Computed values

Task: estimate the HSE06 result for a regular O atom (as a self-trapping site) near the interface of amorphous HfO2 on amorphous SiO2 (distance to interface 2 = 4.6 Å, in a-HfO2, Hf coordination number 2) (remark: one site in one model; the glass itself may hold the carrier; the defect moves or rebonds away from this site; not converged with the cell's size; this method missed its lab check).
Answer: trap energy E_T − E_V for the +3/0 transition, with respect to the a-HfO2 valence band 0.89 eV, (+3/0) charge transition level below the CBM of amorphous HfO2 4.66 eV, trap energy E_T − E_V for the +3/0 transition, with respect to the a-SiO2 valence band 1.43 eV and (+3/0) charge transition level below the CBM of amorphous SiO2 6.04 eV